| Compound | Symmetry | System | Functional | Remark | VBM depth below vacuum [eV] | observed |
|---|---|---|---|---|---|---|
| alpha-CsCl | - | (110) surface, 8.6 Å slab | DFT (PBEsol) | - | 5.43 | CsCl (Pm-3m): ionisation energy 7.71 eV (photoelectric threshold) |
| CdHgSSe | P3m1 | (11-20) surface, 4.2 Å film | HSE06 hybrid DFT | - | 6.24 | - |
| wurtzite GaAs | P63mc | (11-20) surface, 6.0 Å slab | PBE+D3 | - | 5.16 | GaAs (F-43m): ionisation energy 5.47 eV (vacuum-cleaved surface) |
| AlAs | - | (110) film, about 14 Å thick, with P for the outermost As | revTPSS | - | 5.41 | - |
| Cd2SeTe | P3m1 | (11-20) surface, 8.9 Å slab | LAK | - | 5.83 | - |
| KO3Cl phase II | R3m | (11-20) surface, 17.1 Å slab | DFT-LDA | - | 6.47 | - |
| NiTiSi | F-43m | (110) surface, 3.9 Å slab | DFT (PBE) | - | 3.85 | - |
| Mg2ZnCl6 | - | Se substituting for Cl (next to 1 Mg and 2 Zn) in a sheet, 1 in 18 | DFT-LDA | doubtful | 7.24 | - |
| Ga3In3Se2Te4 | Cm | nanosheet, thickness 1 layer | r2SCAN+D3(BJ) | doubtful | 5.49 | - |
| 4H-Ge | - | (0001) surface, 13.3 Å layer with hydrogen surface passivation | DFT (PBEsol) | - | 4.25 | - |
| AlSc3N4 | R-3m | (11-20) surface, 7.8 Å slab | DFT (PBE) | - | 3.33 | - |
| chlorargyrite (AgCl) | - | (001) surface, 10.9 Å slab | DFT (PBEsol) | - | 5.44 | AgCl (Fm-3m): ionisation energy 7.55 eV (UPS) |
| ilmenite CdSnO3 | R-3 | (11-20) surface, 8.2 Å film | r2SCAN meta-GGA | - | 7.14 | - |
| ferroelectric TaLiO3 | R3c | (11-20) surface, 5.2 Å slab | r2SCAN meta-GGA | - | 6.59 | - |
| SnHfO4 | P21/c | (001) surface, 8.0 Å slab | PBE0@PBE | - | 8.24 | - |
| MgO | Fm-3m | (001) surface, 6.4 Å slab | SCAN | - | 5.47 | MgO (Fm-3m): ionisation energy 6.7 eV (MIES) |
| HgSbS3 | - | nanosheet | DFT (PBEsol) | - | 6.18 | - |
| In3PSb2 | Imm2 | (010) surface, 6.7 Å slab | HSEsol | - | 5.23 | - |
| PtHfS2Se2 | Imm2 | (110) surface, 10.6 Å slab | BLYP | - | 5.37 | - |
| Sc2InN3 | Immm | (010) surface, 9.1 Å slab | optB88-vdW | - | 4.34 | - |
| BiSeCl | Pnma | (001) surface, 11.7 Å slab | DFT (PBE) | - | 6.05 | - |
| TiTl2F6 | P-3m1 | (11-20) surface, 5.9 Å slab | r2SCAN meta-GGA | - | 7.88 | - |
| SnSi3 | P3m1 | (11-20) surface, 8.1 Å layer with hydrogen surface passivation | HSE06 hybrid DFT | - | 5.14 | - |
| BiIr2NbS8 | Pmn21 | sheet, 2 layers | HSE06 hybrid DFT | - | 6.13 | - |